Simulation summary

We ran r²SCAN+rVV10 on Pu2RbSbS8 (#8) and found that its volume per atom is 25.2 Å^3/atom.